Simulation summary

- MgGa2SnAs4 (I-42m): r²SCAN and r²SCAN+rVV10 static dielectric constant κ 13.3
- YBiCu2O2Se2 (P4mm): r2SCAN meta-GGA static dielectric constant κ 39.9
- CaLaPTe (R3m): r²SCAN and r²SCAN+rVV10 static dielectric constant κ 17.4
- DyNbO4 (C2/c): r2SCAN meta-GGA static dielectric constant κ 19.4; vs experiment: static permittivity = 17.8 (ceramic, microwave frequency (GHz))